DFT results

NbMoAs2 [C2, No. 5], superlattice with 3/3 periodicity by r2SCAN => mean distance from Nb to its 6 nearest neighbours 2.605 Å, mean distance from Mo to its 6 nearest neighbours 2.578 Å